Calculated properties

HSE06 on r2SCAN geometries run on 4H-SiC (space group P6₃mc) in which Al replaces 6.25% of the C atoms (3.0×10²¹ cm⁻³), neutral dopant in a periodic supercell, hexagonal site with 4 Si neighbors, undoped r2SCAN lattice parameters, 3m site symmetry, without SOC (remark: not checked against measurements; another form is close in energy, and other methods may prefer it) finished: computed mean energy of the third-lowest minority-spin impurity band in the gap (above the valence band edge) = 2.89 eV, computed bottom of the third-lowest minority-spin impurity band in the gap (above the valence band edge) = 1.77 eV, computed top of the third-lowest minority-spin impurity band in the gap (above the valence band edge) = 3.61 eV, filling of the third-lowest minority-spin impurity band in the gap = 22 %, share on Al of the third-lowest minority-spin impurity band in the gap = 24 %, share on Al's neighbors of the third-lowest minority-spin impurity band in the gap = 38 %
r2SCAN meta-GGA run on GaN (P63mc) with Ge on 6.25% of the N sites (2.7×10²¹ cm⁻³), periodic array of neutral dopants, at the undoped r2SCAN lattice, no spin-orbit coupling (remark: not checked against measurements; the valence band edge is ill-defined) finished: computed mean energy of the third-lowest minority-spin impurity band in the gap (above the valence band edge) = 1.65 eV, computed bottom of the third-lowest minority-spin impurity band in the gap (above the valence band edge) = 0.88 eV, computed top of the third-lowest minority-spin impurity band in the gap (above the valence band edge) = 2.24 eV, filling of the third-lowest minority-spin impurity band in the gap = 39 %, share on Ge of the third-lowest minority-spin impurity band in the gap = 33 %, share on Ge's neighbors of the third-lowest minority-spin impurity band in the gap = 30 %
r2SCAN meta-GGA run on 4H-SiC (space group P6₃mc) in which In replaces 2.78% of the C atoms (1.3×10²¹ cm⁻³), neutral dopant in a periodic supercell, hexagonal site with 4 Si neighbors, undoped r2SCAN lattice parameters, 3m site symmetry, without SOC (remark: not checked against measurements; another form is close in energy, and other methods may prefer it) finished: computed mean energy of the third-lowest minority-spin impurity band in the gap (above the valence band edge) = 2.02 eV, computed bottom of the third-lowest minority-spin impurity band in the gap (above the valence band edge) = 1.65 eV, computed top of the third-lowest minority-spin impurity band in the gap (above the valence band edge) = 2.31 eV, filling of the third-lowest minority-spin impurity band in the gap = 36 %, share on In of the third-lowest minority-spin impurity band in the gap = 31 %, share on In's neighbors of the third-lowest minority-spin impurity band in the gap = 25 %